{"compound": "ordered Ga0.2Al0.8As0.4Sb0.6", "space_group": "P1", "method": "B3LYP", "computed widest gap near the Fermi level [eV]": 1.758, "computed gap between filled and empty levels [eV]": 1.758}
{"compound": "MgScS2 (11-20) surface", "space_group": "R-3m", "system": "9.0 Å thin film", "method": "mBEEF", "remark": "doubtful: it includes the strain energy of another functional's geometry", "surface energy [J/m²]": 0.94}
{"compound": "Mn2ZnC (11-20) surface", "space_group": "R-3m", "system": "5.6 Å thin film", "method": "DFT (PBEsol)", "net moment [μB per atom]": 1.03}
{"compound": "Y5CN4 (11-20) surface", "space_group": "R-3m", "system": "6.9 Å thin film", "method": "DFT (PBEsol)", "surface energy [J/m²]": 2.08}
{"compound": "NaPSe3", "space_group": "P-1", "method": "DFT (PBEsol)", "lattice constant a [Å]": 6.626, "lattice constant b [Å]": 6.712, "lattice constant c [Å]": 7.208}
{"compound": "MgPb2Sn2Se5", "space_group": "Imm2", "system": "neutral missing selenium atom (next to 4 Pb and 2 Sn), 30-atom supercell, elemental reference states", "method": "r²SCAN+rVV10", "defect formation energy [eV]": 2.32}
{"compound": "ZrFeP", "space_group": "Pnma", "method": "mBEEF", "density of states within about 0.4 eV of the Fermi level [states/eV per atom]": 0.635}
{"compound": "Rb2CaZn2Se4", "space_group": "C2/m", "method": "r2SCAN meta-GGA", "shear modulus (Hill average) [GPa]": 17.33, "Young's modulus (Hill average) [GPa]": 43.15, "Poisson's ratio (Hill average)": 0.245, "longitudinal speed of sound in a polycrystal [km/s]": 3.451, "transverse speed of sound in a polycrystal [km/s]": 2.006, "elastic Debye temperature [K]": 217.8}
{"compound": "Ga2SiTe", "space_group": "I-42d", "method": "AM05", "remark": "doubtful: it includes the strain energy of another functional's geometry", "energy of formation [eV per atom]": -0.12}
{"compound": "V3AsN", "space_group": "Cmcm", "method": "DFT (PBEsol)", "volume [Å³ per atom]": 11.6}
{"compound": "CsBr2", "space_group": "I4/mmm", "method": "HSE06 hybrid DFT", "computed band gap [eV]": 3.23}
{"compound": "In2AlPAs2", "space_group": "P3m1", "system": "Sb substituting for As (site 3 of 4), 1 in 16", "method": "r2SCAN meta-GGA", "lattice constant a [Å]": 4.179, "lattice constant c [Å]": 20.54, "mean distance from the doped site to its 4 nearest neighbours [Å]": 2.687, "change in volume per atom [%]": 1.002}
{"compound": "BaVSnF6", "space_group": "P1", "system": "neutral F vacancy (site 6 of 6), 27-atom cell", "method": "DFT (PBEsol)", "mean outward shift of the defect site's first shell of neighbours [Å]": -0.108, "largest shift of a host atom [Å]": 0.737}
{"compound": "TaNbRu5Co", "space_group": "P4/mmm", "method": "r2SCAN meta-GGA", "lattice constant a [Å]": 3.843, "lattice constant c [Å]": 7.623}
{"compound": "HfTi4MoN6 (110) surface", "space_group": "C2/m", "system": "8.6 Å thin film", "method": "DFT (PBEsol)", "density of states within about 0.2 eV of the Fermi level [states/eV per atom]": 0.437}
{"compound": "In3Ga5Se8", "space_group": "P3m1", "system": "Pb substituting for Ga (site 4 of 5), 1 in 15", "method": "DD-PBE0", "remark": "doubtful", "computed widest gap near the Fermi level [eV]": 0.281, "net spin moment of the cell [μB]": 1}